Computed values

Calculations on the recoil ejection of O from the surface of initially bare W(110), then modified (added O: 21.2 per nm²) (kick along the outward normal to the O atom, which has 1 O-W bond to the surface and is outermost, 0.85 nm² cell at 0 K, one trajectory after a recoil of 9.18 eV) with r²SCAN molecular dynamics yield a restoring force F acting on the recoiling O atom at 5.41 fs of 7.59 eV/Å, a restoring force F acting on the recoiling O atom at 12.45 fs of 4.25 eV/Å, a restoring force F acting on the recoiling O atom at 21.87 fs of 2.34 eV/Å, a restoring force F acting on the recoiling O atom at 36.22 fs of 1.16 eV/Å and a restoring force F acting on the recoiling O atom at 57.03 fs of 0.43 eV/Å.